First-principles data

The C(O) defect in corundum (aluminum(III) oxide) (net spin 1 μB at charge +5 and 0 μB at charge +4, in a metastable form at charge +4) was studied in HISS (remark: it has rearranged away from the named sites; one charge is never the lowest (negative U); the same atoms are lower as another defect; an unsure charge correction; such barriers missed their lab check, and real ones can be far lower), where its classical capture barrier from the configuration-coordinate curves (hole capture at charge +4) equals 0.14 eV and its Marcus capture barrier (hole capture at charge +4) equals 0.14 eV.

A C atom (in a molecule with no bond to the surface; bonded to 3 H and Si; one of 3 alike) of intact adsorbed trimethyl(pyrrolidino)silane on Ru(0001) slab with H adatoms in threefold fcc sites at full monolayer coverage (coverage 0.99 per nm²) was studied in r2SCAN on r2SCAN+rVV10 geometries, where its Bader charge of C (ground state) equals -0.70 e and its range of the initial-state C 1s shifts over the like atoms (highest less lowest) equals 0.05 eV.

diamond(111), with one H on each top C atom, after adsorbing 2.3 HF per nm² (0.88 nm² cell) was studied in r2SCAN+rVV10 (remark: a rebuilt layer, which a real surface needn't reach; this method missed its lab check on level shifts), where its highest occupied level of the slab's upper half (relative to vacuum) equals -4.75 eV and its lowest unoccupied level of the slab's upper half (relative to vacuum) equals -0.89 eV.

The Si(Ga)–As(Ga) complex in gallium monoarsenide (charge +1, Cs symmetry, local vibrational mode: the highest of 3, mainly a stretch of As-Si) was studied in r²SCAN (remark: the cell may be too small), where its isotope shift of the harmonic wavenumber (³⁰Si in place of ²⁸Si at the defect's Si) equals -10.4 cm-1.

Within PBEsol on HSE06 geometries, the S(O)–S(O) complex in monoclinic hafnium(IV) oxide (charge -1, spin 1/2, on the O site with 3 Hf at a mean 2.08 Å and the O site with 3 Hf at a mean 2.08 Å, about C1 symmetry, nucleus: O with 3 Hf at 2.00 to 2.13 Å, 3.28 Å from the atom with the most spin) is found to have an isotropic ¹⁷O hyperfine coupling a of -7.15 MHz, an axial ¹⁷O hyperfine coupling b (A∥ = a + 2b) of -3.67 MHz, a quadrupole coupling eQVzz/h of ¹⁷O of 0.67 MHz and a net spin on the atom (in its Voronoi cell) of 0.060 electrons.

In impurity in Ni2Al3 [P-3m1, no. 164] (rich limits set by the pure elements or spontaneous vacancies, ignoring other compounds) was studied in r²SCAN (remark: this method missed its lab check; this route is in doubt), where its equilibrium activation energy of diffusion by Ni vacancies, from its most stable site (Ni-rich) equals 6.78 eV, its equilibrium activation energy of diffusion by Al vacancies, from its most stable site (Ni-rich) equals 2.87 eV, its equilibrium activation energy of diffusion by Ni vacancies, from its most stable site (Al-rich) equals 2.53 eV and its equilibrium activation energy of diffusion by Al vacancies, from its most stable site (Al-rich) equals 3.93 eV.

An O atom (bonded to 3 Zn at 1.90 to 2.04 Å and 1 Sn at 2.09 Å; bonded to the added Sn; 6.2 Å into the amorphous InGaZn4O7 from the other interface) at Sn on Zn's site with added H (charge +3; 6.2 Å into the amorphous InGaZn4O7 from the interface) in a stack of amorphous Al2O3 on amorphous InGaZn4O7 was studied in r2SCAN ΔSCF on HSE06 geometries (remark: atoms' shifts narrowly missed their lab check; one small model of the interface; includes a wider rearrangement of the stack), where its core-level O 1s binding-energy shift (relative to the same atom without the defect) equals 0.97 eV.

Within optB86b-vdW on r2SCAN geometries, Cd diffusion by exchange with a vacancy in vanadium(III) nitride [P-6m2, no. 187] (on V's site, paired with a vacancy of V) (remark: not checked against measurements; a structure wasn't relaxed in its final electronic state; activation energies built on it missed their lab check) is found to have a migration barrier (within the (001) plane) of 2.69 eV, a upper bound on the migration barrier (in all three dimensions) of 2.98 eV and a top of the highest hop in which the guest moves (above the lowest guest-vacancy pair) of 1.37 eV.